With r²SCAN+D3(BJ)-ATM, we obtain for Ti2Mo2Ru (space group I4/mmm, no. 139) a density of states within about 0.4 eV of the Fermi energy of 0.522 states/eV per atom.

With HISS, we obtain for RbLiBr2(100) (space group Immm, no. 71) (film 10.7 angstroms in thickness) a calculated lowest direct band-gap energy E_dir of 5.524 eV.

Calculations on Ga substituting for Al in Ca3Al2P4 (space group C2/c, no. 15) (substituted fraction x = 1/8) with r²SCAN+rVV10 yield a calculated largest spacing between adjacent energy levels near the Fermi level of 1.516 eV and a calculated occupied-unoccupied gap of 1.516 eV.

Calculations on N substituting for O in rock-salt ZnO (space group Fm-3m) (25% N) with HSE06 yield a calculated occupied-unoccupied gap of 0.000 eV, a total magnetic moment per cell of 1 Bohr magnetons and a max. atomic spin moment ms of 0.552 Bohr magnetons.

Calculations on the (110) surface of Ca4YSe5 (space group I4/m) (13.0 Å film) with r²SCAN+rVV10 yield a vacuum work function of 2.05 eV.

With PBEsol, we obtain for Mg2Rh3In (space group P4/mmm, no. 123) a density of states within about 0.2 eV of the Fermi energy of 0.452 states/eV per atom, an arithmetic mean of the Voigt and Reuss shear moduli of 71.26 GPa, a Young's modulus (Voigt–Reuss–Hill average) of 183.1 GPa, an elastic tensor component C11 of 208.4 GPa, an elastic tensor component C12 of 108.9 GPa and an elastic tensor component C13 of 106.2 GPa.

With HSE06, we obtain for LaRhNiP2(100) (space group P4/nmm, no. 129) (film 10.2 angstroms in thickness) a density of states within about 0.2 eV of the Fermi energy of 0.263 states/eV per atom.

With r2SCAN, we obtain for La2CuAl6Si4(10-11) (space group R-3m, no. 166) (film 7.2 angstroms in thickness) a surface energy γ of 1.19 J/m2.

Calculations on Te substituting for I in a sheet of AcFI2 (substituted fraction x = 1/18) with HSE06 yield an ionization energy of 6.59 eV.

Calculations on Hf6TiMnPd4 (space group I4mm, no. 107) with r2SCAN (remark: not the ground state; doubtful) yield a magnetic moment per atom of 0.18 Bohr magnetons per atom.

With HSE06+D3(BJ), we obtain for Bi substituting for Sn in Sr2SnI6 (space group R-3m, no. 166) (substituted fraction x = 1/4) a calculated largest spacing between adjacent energy levels near the Fermi level of 1.513 eV and a calculated occupied-unoccupied gap of 0.000 eV.

Calculations on Cd substituting for Pd (next to 7 Ge and 1 Pd) in Pd3Ge4 (space group R-3m, no. 166) (substituted fraction x = 1/12) with PET-OMat-S (machine-learned potential) yield an energy of substitution of 1.52 eV.

With r2SCAN, we obtain for Sc6IrAg5(010) (space group Cmmm, no. 65) (film 14.3 angstroms in thickness) a density of states within about 0.2 eV of the Fermi energy of 0.768 states/eV per atom.

Calculations on CdZn2Se3(010) (space group Cc, no. 9) (film 12.3 angstroms in thickness) with LDA yield a calculated lowest direct band-gap energy E_dir of 1.276 eV.

With r2SCAN, we obtain for a neutral Cu vacancy in RuCo2Cu (space group I-4m2, no. 119) (supercell of 36 atoms) a density of states within about 0.4 eV of the Fermi energy of 0.596 states/eV per atom, a spin polarization near the Fermi level of -31.74 %, a total magnetic moment per cell of 50.85 Bohr magnetons and a max. atomic spin moment ms of 2.115 Bohr magnetons.

Calculations on a neutral Tl interstitial in Li2ThTl2S4 (space group C2/m, no. 12) (36-atom supercell, referenced to the pure elements) with HSE06 (remark: doubtful: it includes the strain energy of another functional's geometry) yield a defect formation energy of 1.70 eV.